Calculations on a neutral Ga-on-Ni antisite in GaNi3Mg2 [No. 166] (24-atom cell, from the pure elements) with GGA-PBEsol yield a defect formation enthalpy ΔH_f of -0.07 eV. Calculations on a neutral O interstitial in Hf2S [No. 194] (24-atom cell, Hf-rich) with GGA-PBE yield a defect formation enthalpy ΔH_f of -4.87 eV. With MACE-MPA-0 (machine-learned potential), we obtain for a neutral Si-on-Sn antisite in Si2GeSn [No. 156] (36-atom cell, from the pure elements) a defect formation enthalpy ΔH_f of -0.34 eV. Calculations on a neutral Hf-on-Ag antisite (6-fold site) in WHfAg2S6 [No. 146] (30-atom cell, from the pure elements) with SevenNet-l3i5 (machine-learned potential) yield a defect formation enthalpy ΔH_f of -5.01 eV. With GGA-PBEsol, we obtain for a neutral Mg monovacancy (next to 8 Cu and 4 Mg) in Cu5Mg3 [No. 21] (32-atom cell, Mg-rich) a defect formation enthalpy ΔH_f of 0.85 eV. Calculations on a neutral Se vacancy in HfSe2 [P-3m1] (under -1.5% of biaxial strain in the (0001) plane, 27-atom cell, Hf-rich) with optB88-vdW (remark: doubtful: it includes the strain energy of another functional's geometry) yield a defect formation enthalpy ΔH_f of 1.47 eV. With DFT-LDA, we obtain for a neutral Ga vacancy in InGaS2 [P-6m2] (32-atom cell, from the pure elements) (remark: doubtful: it includes the strain energy of another functional's geometry) a defect formation enthalpy ΔH_f of 3.28 eV. Calculations on a neutral Ta vacancy in TaSiCSn [Pmm2] (32-atom cell, from the pure elements) with GGA-PBEsol (remark: doubtful: it includes the strain energy of another functional's geometry) yield a defect formation enthalpy ΔH_f of 0.78 eV.